baddeleyite-type hafnium oxide, N interstitial (N_i), net spin 0 μB at charge -1 and 1 μB at charge -2 | DD-r2SCAN (remark: a lower electronic state was found; one charge is never the lowest (negative U); from an extrapolated curve; such values missed their lab check) | Franck–Condon energy EFC in final charge state -2, from the ground-state geometry of initial charge state -1: 3.43 eV
2H-aluminum nitride, C replacing N (C_N), net spin 1 μB at charge 0 and 0 μB at charge -1 | HISS (remark: this level is far from its measurements; such values missed their lab check) | Franck–Condon energy EFC in final charge state 0, from the ground-state geometry of initial charge state -1: 0.85 eV | Huang-Rhys parameter for charge state 0, from the relaxed geometry of charge state -1: 12 | effective vibrational energy ħΩ of the charge 0 state along the 0/-1 configuration coordinate: 65 meV | Franck–Condon energy EFC in final charge state -1, from the ground-state geometry of initial charge state 0: 0.91 eV | Huang-Rhys parameter for charge state -1, from the relaxed geometry of charge state 0: 12 | effective vibrational energy ħΩ of the charge -1 state along the 0/-1 configuration coordinate: 71 meV
4H-SiC (P63mc), Nb on Si's site, on the quasi-cubic site of Si, net spin 1 μB at charge 0 and 2 μB at charge -1 | HISS (remark: such values missed their lab check) | Franck–Condon energy EFC in final charge state 0, from the ground-state geometry of initial charge state -1: 0.40 eV | Huang-Rhys parameter for charge state 0, from the relaxed geometry of charge state -1: 8.5 | effective vibrational energy ħΩ of the charge 0 state along the 0/-1 configuration coordinate: 40 meV | Franck–Condon energy EFC in final charge state -1, from the ground-state geometry of initial charge state 0: 0.37 eV | Huang-Rhys parameter for charge state -1, from the relaxed geometry of charge state 0: 8.2 | effective vibrational energy ħΩ of the charge -1 state along the 0/-1 configuration coordinate: 38 meV
wurtzite gallium nitride, complex of a H interstitial and a vacant N site (H_i–Va_N), net spin 0 μB at charge +2 and 1 μB at charge +1 | HISS (remark: one charge is never the lowest (negative U); such values missed their lab check) | Franck–Condon energy EFC in final charge state +2, from the ground-state geometry of initial charge state +1: 1.39 eV
α-germanium, substitutional Au (Au_Ge), net spin 0 μB at charge +1 and 1 μB at charge 0 | DD-r2SCAN (remark: the spin is unsure; depends on the cell's size; such values missed their lab check) | Franck–Condon energy EFC in final charge state +1, from the ground-state geometry of initial charge state 0: 0.03 eV | Huang-Rhys parameter for charge state +1, from the relaxed geometry of charge state 0: 4.1 | effective vibrational energy ħΩ of the charge +1 state along the +1/0 configuration coordinate: 7 meV | Franck–Condon energy EFC in final charge state 0, from the ground-state geometry of initial charge state +1: 0.04 eV | Huang-Rhys parameter for charge state 0, from the relaxed geometry of charge state +1: 4.8 | effective vibrational energy ħΩ of the charge 0 state along the +1/0 configuration coordinate: 8 meV
beta-silicon nitride (P6_3/m), complex of an O interstitial and a H interstitial (O_i–H_i), net spin 1 μB at charge -2 and 0 μB at charge -3, in a metastable form at charge -3 | DFT-r2SCAN (remark: one charge is never the lowest (negative U); the pair isn't bound at some charges; one charge would lose its carrier to a band; from an extrapolated curve; such values missed their lab check) | Franck–Condon energy EFC in final charge state -3, from the ground-state geometry of initial charge state -2: 1.48 eV | Huang-Rhys parameter for charge state -3, from the relaxed geometry of charge state -2: 27
monoclinic gallium oxide, complex of a H interstitial and a vacant O site (H_i–Va_O), on the O site with 4 Ga neighbours at a mean 2.01 Å, net spin 0 μB at charge +3 and 1 μB at charge +2, in a metastable form at charge +2 | HISS (remark: one charge is never the lowest (negative U); the pair isn't bound at some charges; such values missed their lab check) | Franck–Condon energy EFC in final charge state +3, from the ground-state geometry of initial charge state +2: 1.32 eV | Huang-Rhys parameter for charge state +3, from the relaxed geometry of charge state +2: 28 | effective vibrational energy ħΩ of the charge +3 state along the +3/+2 configuration coordinate: 42 meV | effective vibrational energy ħΩ of the charge +2 state along the +3/+2 configuration coordinate: 41 meV
baddeleyite (zirconia), In replacing Zr (In_Zr), net spin 1 μB at charge 0 and 0 μB at charge -1 | DD-r2SCAN (remark: the same atoms are lower as another defect; from an extrapolated curve; such values missed their lab check) | Franck–Condon energy EFC in final charge state 0, from the ground-state geometry of initial charge state -1: 1.08 eV | Huang-Rhys parameter for charge state 0, from the relaxed geometry of charge state -1: 27
diamond cubic silicon, substitutional Pd (Pd_Si), net spin 0 μB at charge +2 and 1 μB at charge +1 | DD-r2SCAN (remark: such values missed their lab check) | Franck–Condon energy EFC in final charge state +2, from the ground-state geometry of initial charge state +1: 0.12 eV | Huang-Rhys parameter for charge state +2, from the relaxed geometry of charge state +1: 7.5 | effective vibrational energy ħΩ of the charge +2 state along the +2/+1 configuration coordinate: 15 meV | Franck–Condon energy EFC in final charge state +1, from the ground-state geometry of initial charge state +2: 0.13 eV | Huang-Rhys parameter for charge state +1, from the relaxed geometry of charge state +2: 8.1 | effective vibrational energy ħΩ of the charge +1 state along the +2/+1 configuration coordinate: 16 meV
monoclinic InGaZnO4 (IGZO) (P2/m), S replacing O (S_O), with its cations ordered, on the O site with 1 Ga + 3 In neighbours at a mean 2.15 Å, net spin 0 μB at charge +6 and 1 μB at charge +5, in a metastable form at charge +6 | DD-r2SCAN (remark: it has rearranged away from the named sites; the same atoms are lower as another defect; one charge is never the lowest (negative U); an unsure charge correction; such values missed their lab check) | Franck–Condon energy EFC in final charge state +6, from the ground-state geometry of initial charge state +5: 2.36 eV | Huang-Rhys parameter for charge state +6, from the relaxed geometry of charge state +5: 72 | effective vibrational energy ħΩ of the charge +6 state along the +6/+5 configuration coordinate: 31 meV | effective vibrational energy ħΩ of the charge +5 state along the +6/+5 configuration coordinate: 26 meV
α-quartz silica, Pt interstitial (Pt_i), net spin 0 μB at charge +2 and 1 μB at charge +1 | DFT-r2SCAN (remark: a lower electronic state was found; such values missed their lab check) | Franck–Condon energy EFC in final charge state +2, from the ground-state geometry of initial charge state +1: 1.24 eV | Huang-Rhys parameter for charge state +2, from the relaxed geometry of charge state +1: 50 | effective vibrational energy ħΩ of the charge +2 state along the +2/+1 configuration coordinate: 19 meV | Franck–Condon energy EFC in final charge state +1, from the ground-state geometry of initial charge state +2: 1.74 eV | Huang-Rhys parameter for charge state +1, from the relaxed geometry of charge state +2: 94 | effective vibrational energy ħΩ of the charge +1 state along the +2/+1 configuration coordinate: 15 meV
diamond (carbon), substitutional Ru (Ru_C), net spin 1 μB at charge +1 and 0 μB at charge 0 | DD-r2SCAN (remark: such values missed their lab check) | Franck–Condon energy EFC in final charge state +1, from the ground-state geometry of initial charge state 0: 0.05 eV | Huang-Rhys parameter for charge state +1, from the relaxed geometry of charge state 0: 0.55 | effective vibrational energy ħΩ of the charge +1 state along the +1/0 configuration coordinate: 97 meV | Franck–Condon energy EFC in final charge state 0, from the ground-state geometry of initial charge state +1: 0.06 eV | Huang-Rhys parameter for charge state 0, from the relaxed geometry of charge state +1: 0.59 | effective vibrational energy ħΩ of the charge 0 state along the +1/0 configuration coordinate: 104 meV
alpha-Al2O3 (R-3c), interstitial Rh, net spin 0 μB at charge -1 and 1 μB at charge -2 | DFT-r2SCAN (remark: the same atoms are lower as another defect; such values missed their lab check) | Franck–Condon energy EFC in final charge state -1, from the ground-state geometry of initial charge state -2: 1.59 eV | Huang-Rhys parameter for charge state -1, from the relaxed geometry of charge state -2: 40 | effective vibrational energy ħΩ of the charge -1 state along the -1/-2 configuration coordinate: 33 meV | effective vibrational energy ħΩ of the charge -2 state along the -1/-2 configuration coordinate: 29 meV | emission bandwidth at 0 K for hole capture by a center of charge -2: 0.65 eV
cubic indium oxide, S replacing O (S_O), net spin 0 μB at charge +6 and 1 μB at charge +5 | HISS (remark: it has rearranged away from the named sites; the same atoms are lower as another defect; one charge is never the lowest (negative U); an unsure charge correction; from an extrapolated curve; such values missed their lab check) | Franck–Condon energy EFC in final charge state +5, from the ground-state geometry of initial charge state +6: 2.81 eV
HfZrO4 (Pc), vacancy of Zr, net spin 0 μB at charge -2 and 1 μB at charge -3, in a metastable form at charge -2 | DD-r2SCAN (remark: a lower electronic state was found; one charge is never the lowest (negative U); from an extrapolated curve; such values missed their lab check) | Franck–Condon energy EFC in final charge state -3, from the ground-state geometry of initial charge state -2: 4.49 eV | Huang-Rhys parameter for charge state -3, from the relaxed geometry of charge state -2: 150
zinc-blende Si0.5Ge0.5, complex of a H interstitial and Sb replacing Si (H_i–Sb_Si), an ordered alloy, net spin 0 μB at charge +2 and 1 μB at charge +1, in a metastable form at charge +1 | DFT-r2SCAN (remark: one charge is never the lowest (negative U); the pair isn't bound at some charges; such values missed their lab check) | Franck–Condon energy EFC in final charge state +2, from the ground-state geometry of initial charge state +1: 0.06 eV | Huang-Rhys parameter for charge state +2, from the relaxed geometry of charge state +1: 2.9 | effective vibrational energy ħΩ of the charge +2 state along the +2/+1 configuration coordinate: 21 meV | Franck–Condon energy EFC in final charge state +1, from the ground-state geometry of initial charge state +2: 0.06 eV | Huang-Rhys parameter for charge state +1, from the relaxed geometry of charge state +2: 2.8 | effective vibrational energy ħΩ of the charge +1 state along the +2/+1 configuration coordinate: 20 meV
cubic gallium arsenide, Pt replacing Ga (Pt_Ga), net spin 2 μB at charge +1 and 3 μB at charge 0 | DD-r2SCAN (remark: the spin is unsure; such values missed their lab check) | Franck–Condon energy EFC in final charge state +1, from the ground-state geometry of initial charge state 0: 0.08 eV | Huang-Rhys parameter for charge state +1, from the relaxed geometry of charge state 0: 5.2 | effective vibrational energy ħΩ of the charge +1 state along the +1/0 configuration coordinate: 13 meV | Franck–Condon energy EFC in final charge state 0, from the ground-state geometry of initial charge state +1: 0.09 eV | Huang-Rhys parameter for charge state 0, from the relaxed geometry of charge state +1: 5.7 | effective vibrational energy ħΩ of the charge 0 state along the +1/0 configuration coordinate: 14 meV